{"compound": "Sn2Pt2S4Te3Se", "system": "sheet", "method": "PET-OMat-S (machine-learned potential)", "enthalpy of mixing from the two-dimensional end members SnPtS2Se2 and SnPtS2Te2 of the same structure type [meV per atom]": 2.586}